First-principles data

| compound | symmetry | method | result |
|---|---|---|---|
| MoF3 | R-3c | r²SCAN+U | occupation n_4d per Mo atom 3.8; centre of gravity of the occupied Mo 4d states with respect to the top of the valence band -2.27 eV; occupation n_2p per F atom 5.6; centre of gravity of the occupied F 2p states with respect to the top of the valence band -4.47 eV |
| GaLaCa | No. 194 | DFT-r2SCAN | elastic shear modulus 28.8 GPa; elastic modulus (E) 70.4 GPa; Poisson's ratio 0.22; density 4.78 g cm⁻³; B 42.2 GPa; universal anisotropic index 0.30 |